First-principles data

GaNi₂Ge₂ in Pmmn, No. 59 was studied in PBEsol, where its frequency of the lowest Γ-point optical mode (negative values denote imaginary frequencies) equals 59.56 cm-1.
Within HSE12s, CsGeBiBr₆ in P312, No. 149 is found to have a calculated energy gap of 3.48 eV.
Within HSE06, a neutral H interstitial in Au3In2Sb in C2/m (36-atom cell) (remark: doubtful) is found to have a DOS near EF (about ±0.4 eV) of 0.322 states/eV per atom.
In replacing Bi (In_Bi) (next to 8 Bi and 4 Sr) in ordered Sr₀.₅Ca₀.₅Bi₃ in P4/mmm, No. 123 (on 1 of 24 sublattice sites) was studied in MACE-MPA-0 (machine-learned potential), where its substitution energy E_sub equals 0.11 eV.
The (001) facet of ZrHg₃Se₂Br₆ in P2₁/c, No. 14 (6.8-Å-thick slab) was studied in PBEsol, where its calculated energy gap equals 1.47 eV.
Within HSE06, Cd replacing In (Cd_In) (site 2 of 4) in In₄N₃P in P3m1, No. 156 (on 1 of 16 sublattice sites) (remark: doubtful: it includes the strain energy of another functional's geometry) is found to have a substitution energy E_sub of 0.96 eV.
GaPt₆Nb in P4/mmm, No. 123 was studied in r2SCAN, where its DOS near EF (about ±0.4 eV) equals 0.403 states/eV per atom.
Ag replacing Ni (Ag_Ni) in Ni₂YbSi₂ in I4/mmm, No. 139 (on 1 of 10 sublattice sites) was studied in BEEF-vdW, where its DOS near EF (about ±0.4 eV) equals 0.595 states/eV per atom.
Y substituting for Pd in L12 FePd3 in Pm-3m (1 in 24) was studied in r2SCAN+rVV10 (remark: doubtful), where its net magnetic moment of the simulation cell (spin only) equals 33.82 μ_B.
Within LDA, Se substituting for As (site 2 of 2) in In4P2AsSb in Cm (1 in 4) (remark: doubtful: it includes the strain energy of another functional's geometry) is found to have a substitution energy E_sub of -0.12 eV.
Within r2SCAN, a neutral Ti-on-Nb antisite defect (Ti_Nb) (4-fold site) in Nb₂TiZnO₈ in P2, No. 3 (periodic cell with 24 atoms) is found to have a net magnetic moment of the simulation cell (spin only) of 1 μ_B.
Ni₂PtPdFe₃ in P1̄, No. 2 was studied in PBEsol, where its atomic volume equals 12.2 A^3/atom.
Within r2SCAN, a neutral Nb vacancy defect (Va_Nb) (next to 13 Nb and 1 V) in VNb₇ in I4/mmm, No. 139 (periodic cell with 32 atoms) is found to have a maximum host-atom displacement Δr_max of 0.065 angstrom.
Within HSE12s, the (101) facet of Ir₄Sc₂Mg₂B in I4/mmm, No. 139 (9.4-Å-thick slab) is found to have a DOS near EF (about ±0.2 eV) of 0.292 states/eV per atom.
Bi substituting for Cd in Cu2CdSnS4 in Pmn21 (1 in 4) was studied in r2SCAN+SOC (remark: doubtful: it includes the strain energy of another functional's geometry), where its substitution energy E_sub equals 2.53 eV.
Within LDA (VWN), Nb2CSe2 in R-3m is found to have a DOS near EF (about ±0.2 eV) of 0.227 states/eV per atom.
A neutral Ta vacancy defect (Vac_Ta) (next to 4 Mo and 4 W) in ordered TaW₀.₂₅Mo₀.₇₅ in Pmmm, No. 47 (periodic cell with 32 atoms) was studied in HSE06, where its DOS near EF (about ±0.4 eV) equals 0.661 states/eV per atom.
Within r2SCAN, the (112̄0) facet of AuCa₂O₂Br in R3̄m, No. 166 (3.8-Å-thick slab) is found to have a valence band maximum below the vacuum level of 4.50 eV.
Within PBEsol, Sc replacing Fe (Sc_Fe) in FeB (iron monoboride) in Cmcm, No. 63 (on 1 of 12 sublattice sites) is found to have a substitution energy E_sub of 0.61 eV.
Bi replacing In (Bi_In) in In₄Ba₉N in P1̄, No. 2 (on 1 of 8 sublattice sites) was studied in r2SCAN+D4, where its DOS near EF (about ±0.4 eV) equals 0.877 states/eV per atom.
Ni₄Pd₃Fe in I4/mmm, No. 139 was studied in SevenNet-l3i5 (machine-learned potential), where its atomic volume equals 12.8 A^3/atom.
Within PBEsol, Mo₈W₅Nb₃ in Cmmm, No. 65 is found to have a DOS near EF (about ±0.4 eV) of 0.514 states/eV per atom, a Hill shear modulus of 121.9 GPa, a polycrystalline Young's modulus (Hill) of 318.3 GPa and a Poisson's ratio from the Hill-averaged bulk and shear moduli of 0.306.
Ba2Au5Sb3 in P-4m2 was studied in PBEsol, where its calculated energy gap equals 0.00 eV.
The (11-20) surface of MgBe2P2 in P-3m1 (10.9 Å film) was studied in BLYP, where its calculated direct gap Eg,dir equals 1.269 eV.